Calculations on the reaction [C6H6N]* + Mo(NMe2)4 → NMe2* + [C6H6N]Mo(NMe2)3 (Mo(NMe2)4 = tetrakis(dimethylamido)molybdenum) at a full inhibitor layer of aniline (bound by aniline → C6H6N* + ½ H2; 4.5 per nm²) on bare TiN(100) (1.78 nm² cell, gas at 10 Pa) with transition-state theory on rev-vdW-DF2//r2SCAN+rVV10 (remark: not checked against measurements; from a constrained structure, not a true saddle; with estimated vibrations) yield a log10 of the reaction probability per impingement at T = 250 °C of -49.7. Calculations on the reaction [C2H3O2]* + Ru(PhEt)(Et-chd) → [C2H3O2]Ru(PhEt)* + Et-chd (Ru(PhEt)(Et-chd) = (1-ethyl-1,4-cyclohexadiene)(ethylbenzene)ruthenium) at a full inhibitor layer of acetic acid (bound by AcOH + NH2* → C2H3O2* + NH3; 4.3 per nm²) on amorphous Si3N4 with 4.3 NH2 and 4.3 NH per nm² (1.16 nm² cell, gas at 10 Pa) with transition-state theory on ωB97M-V//r2SCAN+rVV10 (remark: not checked against measurements; from a constrained structure, not a true saddle; its edge-sharing tetrahedra may be unusually reactive; one patch of a glass that a learned potential made; the products lie above the transition state; the slab has a lower form; with estimated vibrations) yield a log10 of the reaction probability per impingement at T = 250 °C of -19.5. With transition-state theory with Eckart tunneling on ωB97M-V//ωB97X-D3(BJ), we obtain for the gas-phase addition MoOF4 + N2H4 → Mo(NH2NH)(OH)F4 (remark: not checked against measurements; may be far slower at low pressure) a log10 per-collision reaction probability (HPL, 100 °C) of -14.5, a log10 per-collision reaction probability (HPL, 200 °C) of -12.9, a log10 per-collision reaction probability (HPL, 300 °C) of -11.7 and a log10 per-collision reaction probability (HPL, 400 °C) of -10.8. With transition-state theory with Eckart tunneling on ωB97M-V//ωB97X-D3(BJ), we obtain for the gas-phase silylation reaction ScCl$_3$ + Si$_2$H$_6$ → Sc(SiH$_3$)Cl$_2$ + SiH$_3$Cl (remark: not checked against measurements) a log10 per-collision reaction probability (HPL, 100 °C) of -18.5, a log10 per-collision reaction probability (HPL, 200 °C) of -15.7, a log10 per-collision reaction probability (HPL, 300 °C) of -13.8 and a log10 per-collision reaction probability (HPL, 400 °C) of -12.4. With transition-state theory on rev-vdW-DF2//r2SCAN+rVV10, we obtain for the reaction HfCpCl3 → Hf(C5H5)Cl2* + Cl* (HfCpCl3 = trichloro(cyclopentadienyl)hafnium) on W (110), bare (cell footprint 1.13 nm², gas pressure set to 10 Pa) (remark: this method missed its lab check on sticking probabilities; an upper limit; no saddle was found) a log10 of the reaction probability per impingement at T = 250 °C of 0.0. Calculations on the gas-phase abstraction Pt(CH3)2(cod) + OH → Pt(cyclo[CH2CH2CHCHCH2CHCHCH])(CH3)2 + H2O (cod: 1,5-cyclooctadiene) with transition-state theory with Eckart tunneling on ωB97M-V//ωB97X-D3(BJ) (remark: not checked against measurements; overstated, as the saddle lies below the reactants) yield a log10 per-collision reaction probability (HPL, 100 °C) of -2.0, a log10 per-collision reaction probability (HPL, 200 °C) of -2.4, a log10 per-collision reaction probability (HPL, 300 °C) of -2.7 and a log10 per-collision reaction probability (HPL, 400 °C) of -2.8. Calculations on the reaction [C2H5O]* + MoO2Cl2 → Cl* + [C2H5O]MoO2Cl at a full inhibitor layer of ethanol (bound by EtOH + OH* → C2H5O* + H2O; 4.1 per nm²) on amorphous TiO2 with 4.1 OH per nm² (1.46 nm² cell, gas at 10 Pa) with transition-state theory on optB88-vdW//r2SCAN+rVV10 (remark: not checked against measurements; no saddle was found; one patch of a glass that a learned potential made; the products lie above the transition state; with estimated vibrations) yield a log10 of the reaction probability per impingement at T = 400 °C of -0.1. Calculations on the reaction OH* + aniline → NHPh* + H2O on amorphous MoO3 with 4.1 OH per nm² (a model of molybdenum's native oxide) (1.46 nm² cell, gas at 10 Pa) with transition-state theory on rev-vdW-DF2//r2SCAN+rVV10 (remark: this method missed its lab check on sticking probabilities; an upper limit; one patch of a glass that a learned potential made; with estimated vibrations) yield a log10 of the reaction probability per impingement at T = 250 °C of -8.6.